Calculated properties

According to WC, a (001) surface slab of PtCu4 (film thickness ~13 Å, {110}-oriented with respect to the parent cubic axes, Ag in place of the outermost Cu) has an electronic density of states near the Fermi level (within about 0.2 eV) of 0.383 states/eV per atom. At the TPSS level, Be2Ir4GaAl [#166] (remark: doubtful: the average over energy may be far from the value at the Fermi level itself, and can even change the other way) shows an electronic density of states near the Fermi level (within about 0.4 eV) of 0.282 states/eV per atom.